First-principles data

compound  case  method  remark  result
hydroxylated monoclinic-phase HfO2 (-111), OH site density 2.3 per nm² terminal plus 2.3 per nm² bridging  reaction O-H* + Sn(NMe2)4 → O-Sn(NMe2)3* + HNMe2 (first ligand exchange), 1.31 nm² cell  RPBE//r²SCAN+rVV10  r2SCAN+rVV10 missed its lab check on barriers  activation barrier (from the adsorbed state) 0.14 eV; transition-state energy (relative to the separated reactants) 1.30 eV; reverse barrier (from the adsorbed products) 0.79 eV; overall barrier (largest rise from any state to a later one, desorption included) 1.30 eV
a-SiO2 surface, OH coverage 4.1 nm⁻²  etch step (*O)3Si(OH) + HF(g) + MeOH(g) → (*O)3SiF + CH3OH(g) + H2O(g) (HF replacing OH, with MeOH as the proton's relay), at a site where one Si atom starts bonded to O at 1.59, O at 1.61, O at 1.64, O at 1.65 Å, 1.45 nm² cell  HSE06-D3(BJ)//r²SCAN+rVV10  r2SCAN+rVV10 missed its lab check on barriers; one patch of a glass that a learned potential made; one site of one small amorphous model; the surface is metastable, as it has a lower form  activation barrier (from the adsorbed state) 1.10 eV; transition-state energy (relative to the separated reactants) -0.32 eV; reverse barrier (from the adsorbed products) 0.56 eV
buckled-dimer p(2×2) phase of the clean (100) face of silicon  reaction SiHCl3 → SiHCl2* + Cl*, 1.18 nm² cell  rev-vdW-DF2//r²SCAN+rVV10  r2SCAN+rVV10 missed its lab check on barriers; a lower path may exist  activation barrier (from the adsorbed state) 0.20 eV; transition-state energy (relative to the separated reactants) -0.24 eV
bare W(110)  reaction Si(nPr)(OMe)3 → Si(nPr)(OMe)2* + OMe* (Si(nPr)(OMe)3 = trimethoxy(propyl)silane), 1.13 nm² cell  optB88-vdW//r²SCAN+rVV10  r2SCAN+rVV10 missed its lab check on barriers; the adsorbed molecule has a nearly broken bond  activation barrier (from the adsorbed state) 0.09 eV
H/Si(001)-(2×1)  reaction SnH4(g) + H* → SnH3* + H2(g) (exchange with a surface group; the two bonds swap partners) at a surface Ge atom next to Ge, 2.36 nm² cell  ωB97M-V//r²SCAN+rVV10 with a CCSD(T) cluster correction  not checked against measurements  activation barrier (from the adsorbed state) 2.17 eV; transition-state energy (relative to the separated reactants) 1.87 eV; reverse barrier (from the adsorbed products) 2.62 eV; overall barrier (largest rise from any state to a later one, desorption included) 2.17 eV
Ge(100)-(2×1):Cl with one Cl on each dimer atom  etch step (*Ge)2(*GeCl)GeCl + H(g) → (*Ge)(*GeCl)GeHCl + *Ge• (H• breaking the Ge-Ge back bond), 1.28 nm² cell  r²SCAN+rVV10  this method missed its lab check on barriers; no saddle was found; semilocal DFT tends to lower or remove radicals' barriers  activation barrier (from the start of the path) 0.00 eV
H-covered GaN(0001)-2×2 with N adatoms  reaction GaCl3(g) + H* → GaCl2* + HCl(g) (exchange with a surface group; the molecule's Cl atom bonds to the surface group's H atom, and the rest of the molecule stays on the surface) at a surface N adatom, 1.05 nm² cell  RPBE//r²SCAN+rVV10  not checked against measurements; the saddle may be that of another motion  activation barrier (from the adsorbed state) 2.82 eV; transition-state energy (relative to the separated reactants) 1.06 eV; reverse barrier (from the adsorbed products) 0.01 eV; overall barrier (largest rise from any state to a later one, desorption included) 2.82 eV
amorphous Si3N4 with 4.3 NH2 and 4.3 NH per nm²  reaction [C2H3O2]* + Hf(MeCp)2Me2 → Me* + [C2H3O2]Hf(MeCp)2Me (Hf(MeCp)2Me2 = dimethylbis(methylcyclopentadienyl)hafnium) at a full inhibitor layer of acetic acid (bound by AcOH + NH2* → C2H3O2* + NH3; 4.3 per nm²), less one molecule per cell,, 1.16 nm² cell  ωB97M-V//r²SCAN+rVV10  not checked against measurements; crowded by its periodic images; from a constrained structure, not a true saddle; its edge-sharing tetrahedra may be unusually reactive; one patch of a glass that a learned potential made; the slab has a lower form  activation barrier (from the adsorbed state) 1.74 eV